First-principles data

DFT-LDA run on magnesium cobalt hydride (Mg₂CoH₅) (P4/nmm, tetragonal), V_H (q = 0) center (site 2 of 2), pure-element reservoirs, 32-atom supercell (remark: doubtful: it includes the strain energy of another functional's geometry) finished: formation energy = 1.4 eV
HSE06+D3(BJ) run on Nb₂MoVS₈ (Pmm2, orthorhombic), Mo_Nb (q = 0) center (site 1 of 2), pure-element reservoirs, 24-atom supercell (remark: doubtful: it includes the strain energy of another functional's geometry) finished: formation energy = 0.8 eV
DFT (PBEsol) run on Pb₅SnS₃Se₃ (Pm, monoclinic), Sn_Se (q = 0) center (site 3 of 3), pure-element reservoirs, 24-atom supercell finished: formation energy = 2.5 eV
r2SCAN meta-GGA run on ytterbium phosphide (YbP) (Fm-3m, cubic), V_P (q = 0) center, 32-atom supercell, P-rich conditions (remark: doubtful) finished: formation energy = 1.7 eV
r2SCAN+SOC run on BaHf₄S₈ (R-3m, rhombohedral), V_Hf (q = 0) center (site 1 of 2), pure-element reservoirs, 26-atom supercell (remark: doubtful: it includes the strain energy of another functional's geometry) finished: formation energy = 5.0 eV
vdW-DF-cx run on Hf₃CrAl₃Ge₂ (P31m, trigonal), V_Al (q = 0) center, pure-element reservoirs, 27-atom supercell (remark: doubtful: it includes the strain energy of another functional's geometry) finished: formation energy = 2.1 eV
PET-OMat-S+D3(BJ) (machine-learned potential) run on KSrRhH6 (F-43m), neutral H interstitial, 36-atom cell, from the pure elements finished: formation energy = 1.2 eV
r2SCAN meta-GGA run on Ni₆BSi₂ (P31m, trigonal), B_Si (q = 0) center, pure-element reservoirs, 27-atom supercell finished: formation energy = 1.3 eV